First-principles data

We ran MACE-MPA-0 (machine-learned potential) on CaBi2ZrO6 (space group R-3) and found that its lowest optical phonon at the zone centre (negative if imaginary) is 79.41 cm⁻¹.